ferroelectric orthorhombic HfO2, Si–Si defect pair (Si(Hf)–Si(Hf)), charge -1, spin 1/2, about C1 symmetry, nucleus: O with 2 Si at 1.69 to 1.81 Å and 1 Hf at 2.53 Å, 1.69 Å from the atom with the most spin by r2SCAN on HSE06 geometries (remark: this charge is never the stable one; the electron may be partly the host's own) => atomic spin population (Voronoi partitioning) 0.052 electrons
4H-CSi, Al–Al defect pair (Al(Si)–Al(Si)), 4H polytype, charge 0, spin 1, on the quasi-cubic site of Si and the quasi-cubic site of Si, about Cs symmetry, nucleus: Si with 4 C at 1.83 to 1.90 Å, 1.83 Å from the atom with the most spin by r2SCAN on HSE06 geometries (remark: the ground state is unsure; probably depends on the cell's size) => atomic spin population (Voronoi partitioning) 0.000 electrons